Calculated properties

r2SCAN + Boltzmann transport gives LaPd₂Si₂ (I4/mmm) (remark: this method missed its lab check) an a-axis phonon-limited resistivity at 373 K of 32.3 micro-ohm cm, a c-axis phonon-limited resistivity at 373 K of 13.7 micro-ohm cm and a direction-averaged phonon-limited resistivity at 373 K of 22.3 micro-ohm cm.
PBEsol + Boltzmann transport predicts that NbS (P6̄m2) (remark: the same calculation in r2SCAN missed its lab check) has an a-axis phonon-limited resistivity at 373 K of 26.0 micro-ohm cm, a c-axis phonon-limited resistivity at 373 K of 14.7 micro-ohm cm and a direction-averaged phonon-limited resistivity at 373 K of 20.7 micro-ohm cm.
RPBE + Boltzmann transport gives MoNi₃ (Pmmn) (with the a axis shorter than b) (remark: the same calculation in r2SCAN missed its lab check) an a-axis phonon-limited resistivity at 373 K of 67.1 micro-ohm cm, a ρph along the b axis at 373 K of 14.0 micro-ohm cm, a c-axis phonon-limited resistivity at 373 K of 86.3 micro-ohm cm and a direction-averaged phonon-limited resistivity at 373 K of 30.6 micro-ohm cm.
r2SCAN+SOC + Boltzmann transport predicts that CuAuSn (I4/mmm) (remark: the same calculation in r2SCAN missed its lab check) has an a-axis phonon-limited resistivity at 373 K of 12.7 micro-ohm cm, a c-axis phonon-limited resistivity at 373 K of 22.7 micro-ohm cm and a direction-averaged phonon-limited resistivity at 373 K of 14.9 micro-ohm cm.
RPBE + Boltzmann transport predicts that C49 TiSi2 (Cmcm) (remark: the same calculation in r2SCAN missed its lab check) has an a-axis phonon-limited resistivity at 373 K of 20.2 micro-ohm cm, a ρph along the b axis at 373 K of 52.0 micro-ohm cm, a c-axis phonon-limited resistivity at 373 K of 19.3 micro-ohm cm and a direction-averaged phonon-limited resistivity at 373 K of 24.9 micro-ohm cm.
RPBE + Boltzmann transport gives CaCo2Si2 (I4/mmm) (remark: the same calculation in r2SCAN missed its lab check) an a-axis phonon-limited resistivity at 373 K of 19.7 micro-ohm cm, a c-axis phonon-limited resistivity at 373 K of 12.8 micro-ohm cm and a direction-averaged phonon-limited resistivity at 373 K of 16.7 micro-ohm cm.
r2SCAN + Boltzmann transport gives AlB2-type NbB₂ (P6/mmm) (remark: this method missed its lab check) an a-axis phonon-limited resistivity at 373 K of 13.3 micro-ohm cm, a c-axis phonon-limited resistivity at 373 K of 13.2 micro-ohm cm and a direction-averaged phonon-limited resistivity at 373 K of 13.3 micro-ohm cm.
PBEsol + Boltzmann transport gives α-LiBi (remark: the same calculation in r2SCAN missed its lab check) an a-axis phonon-limited resistivity at 373 K of 9.53 micro-ohm cm, a c-axis phonon-limited resistivity at 373 K of 24.6 micro-ohm cm and a direction-averaged phonon-limited resistivity at 373 K of 12.0 micro-ohm cm.